Computed values

B migration in the +1 charge state along Si³⁺–O–Si³⁺ at the Si(110)/SiO2 interface (model E, across site 21, Si–O–Si angle 139°) by HSE06 (CP2K, on relaxed structures, cutoff ry: 1200, mesh: 1, test path: True) → migration energy 1.57 eV
Si diffusion via the O–Si⁴⁺–O path at the -0.8%-strained SiO2/Si(001) interface (model A, hop around site 17, ∠Si–O–Si = 142° and 165°) by r2SCAN (VASP, on a learned potential's structure) → migration energy 0.91 eV
H hopping along Si⁰-Si²⁺-O at a Si(001)/SiO2 interface, model A (entry 20: Si-Si 2.36 Å, Si-O-Si 139°) with charge +1 by HSE06 (VASP, on relaxed structures, arrangements: 3, test path: True) → migration energy 1.66 eV
Li jump along O–Si⁴⁺–O in Si(001)/SiO2 interface model A strained by +1.0% with a net charge of +1 (around 30, Si–O–Si bond angles of 161° and 154°) by HSE06 (VASP, on relaxed structures, arrangements: 3, test path: True) → migration energy 0.94 eV
O migration along Si⁴⁺–O–Si⁴⁺ in a-SiO2 (model A, across 1, ∠Si–O–Si = 119°) by HSE06 → migration energy 1.37 eV
Sb migration along Se-Si¹⁺-O with Se on the Si⁰ site at the Si(110)/SiO2 interface under -1.2% strain (model A, entry 27, Si-Si bond length 2.33 Å, Si-O-Si angle 143°) by HSE06 → migration energy 4.09 eV
phosphorus moving along the Si(I)–O–Si(II) linkage with a bond angle of 146° at a rough interface between (001) silicon and SiO2 (across 19) by r2SCAN (VASP, on a learned potential's structure, mesh: 2) → migration energy 0.51 eV
Ge jump along Si⁰–Si³⁺–O in SiO2/Si(110) interface model G at a strain of -3.0% (entry 7, d(Si–Si) = 2.42 Å, ∠Si–O–Si = 128°) by HSE06 → migration energy 1.60 eV
antimony migration along the Si⁰–Si³⁺–O pathway in model A of the interface between (001) silicon and SiO2 (entry 1, with Si–Si bond length 2.39 Å and Si–O–Si bond angle 118°) under an applied strain of -0.5% by HSE06 (VASP, on a learned potential's structure, mesh: 2, spin orbit: False) → migration energy 1.26 eV
S migrating along Si²⁺–O–Si³⁺ at the Si(110)/SiO2 interface (model C, across site 30, Si–O–Si angle of 148°) by r2SCAN (VASP, relaxed, arrangements: 3, test path: True) → migration energy 0.35 eV
F hopping along O-Si⁴⁺-O in amorphous SiO2, model D (around 25: Si-O-Si 117° and 124°) with charge -1 by HSE06 (CP2K, on relaxed structures, mesh: 1) → migration energy 1.60 eV
Ge hopping along Al(for Si⁰)-Si³⁺-O at a Si(110)/SiO2 interface, model E (entry 54: Si-Si 2.30 Å, Si-O-Si 146°) by r2SCAN (VASP, on a learned potential's structure, mesh: 2, spin orbit: False) → migration energy 4.06 eV
Na hopping along O-Si⁴⁺-O in amorphous SiO2, model A (around 40: Si-O-Si 128° and 128°) by r2SCAN (VASP, relaxed, force limit: 0.015, mesh: 3) → migration energy 0.83 eV
arsenic diffusion via the Si²⁺–O–Si⁴⁺ bridge (across site 21, ∠Si–O–Si = 148°) in Si(001)/SiO2 interface model A by HSE06 (VASP, on relaxed structures, arrangements: 3, test path: True) → migration energy 1.08 eV
interfacial Se migration in Si(001)/SiO2 at ε = +0.2% (model A, O–Si⁴⁺–O path around site 21, θ(Si–O–Si) = 144° and 139°) by r2SCAN (VASP, relaxed, arrangements: 3, spin orbit: False, test path: True) → migration energy 0.29 eV
Si diffusion across the Si³⁺-O-Si⁴⁺ bridge with its Si³⁺ replaced by N at the SiO2/Si(110) interface (model A, site 1, Si-O-Si bond angle 125°, strain -0.1%) by HSE06 (VASP, on relaxed structures, mesh: 3) → migration energy 4.09 eV
O migration along the O–V(Si⁴⁺ site)–CH2(O site) path in amorphous SiO2 containing an oxygen vacancy (around site 58, Si–O–Si angles 127° and 158°) by HSE06 (VASP, on a learned potential's structure) → migration energy 0.3 eV